DFT results

Within LAK with a full core hole on r2SCAN geometries, the O atom (of those within 4 Å) whose 1s level changes most at an O vacancy (charge +2) in non-crystalline In-Zn oxide of metal composition In:Zn = 1:5 (remark: such values missed their lab check; a learned potential made the glass; some sites aren't minima in HSE06; some sites include a lasting rearrangement of the glass) is found to have a 1σ spread in the O K-edge centroid shift across 25 sites of 0.26 eV, a defect-induced shift of the O K-edge XANES centroid for the same atom (mean of the 3 sites with 2 In + 2 Zn coordination) of -0.22 eV, a defect-induced shift of the O K-edge XANES centroid for the same atom (mean of the 11 sites with 1 In + 3 Zn coordination) of -0.08 eV and an averaged shift in the mean absorption energy of the O K edge relative to the same atom without the defect, 9 sites bonded to 4 Zn of -0.09 eV.
Within r2SCAN with half a core hole, the O atom (of those within 4 Å) whose 1s level changes most at an O vacancy (charge 0) in amorphous 3:2:1 indium-gallium-zinc oxide (remark: such values missed their lab check; a learned potential made the glass; some sites may ionize in a larger cell; some sites aren't minima in HSE06; some sites include a lasting rearrangement of the glass) is found to have a 1σ spread in the O K-edge centroid shift across 32 sites of 0.26 eV, a defect-induced shift of the O K-edge XANES centroid for the same atom (mean of the 7 sites with 2 In + 1 Ga coordination) of -0.04 eV, an averaged shift in the mean absorption energy of the O K edge relative to the same atom without the defect, 3 sites bonded to 3 In of -0.17 eV and a shift of the O K-edge absorption centroid relative to the same atom without the defect, mean over the 7 sites bonded to 1 In, 1 Ga and 1 Zn of -0.08 eV.
The O atom (of those within 4 Å) whose 1s level changes most at an O vacancy (charge +2) in amorphous In-Ga-Zn oxide (In:Ga:Zn = 2:1:3) was studied in LAK with a full core hole on r2SCAN geometries (remark: such values missed their lab check; a learned potential made the glass; some sites include a lasting rearrangement of the glass), where its 1σ spread in the O K-edge centroid shift across 30 sites equals 0.28 eV, its defect-induced shift of the O K-edge XANES centroid for the same atom (mean of the 3 sites with 3 In + 1 Zn coordination) equals -0.27 eV, its shift of the O K-edge absorption centroid relative to the same atom without the defect, mean over the 5 sites bonded to 1 In, 1 Ga and 2 Zn equals -0.08 eV and its defect-induced shift of the O K-edge XANES centroid for the same atom (mean of the 7 sites with 1 In + 3 Zn coordination) equals 0.05 eV.
The O atom (of those within 4 Å) whose 1s level changes most at an O vacancy (charge +2) in amorphous In-Ga-Zn oxide (In:Ga:Zn = 1:1:4) was studied in r2SCAN with half a core hole (remark: such values missed their lab check; a learned potential made the glass; some sites include a lasting rearrangement of the glass), where its 1σ spread in the O K-edge centroid shift across 24 sites equals 0.28 eV, its defect-induced shift of the O K-edge XANES centroid for the same atom (mean of the 4 sites with 1 Ga + 3 Zn coordination) equals -0.23 eV, its shift of the O K-edge absorption centroid relative to the same atom without the defect, mean over the 5 sites bonded to 1 In, 1 Ga and 1 Zn equals -0.07 eV and its averaged shift in the mean absorption energy of the O K edge relative to the same atom without the defect, 4 sites bonded to 4 Zn equals -0.10 eV.
Within r2SCAN with a full core hole, a hydroxyl's O at interstitial H (charge +1) in amorphous 4:2:3 indium-gallium-zinc oxide (remark: such values missed their lab check; a learned potential made the glass; some sites aren't minima in HSE06; some sites include a lasting rearrangement of the glass) is found to have a 1σ spread in the O K-edge centroid shift across 24 sites of 0.22 eV, a defect-induced shift of the O K-edge XANES centroid for the same atom (mean of the 6 sites with 2 In + 1 Zn coordination) of 0.99 eV and an averaged shift in the mean absorption energy of the O K edge relative to the same atom without the defect, 4 sites bonded to 3 In of 0.91 eV.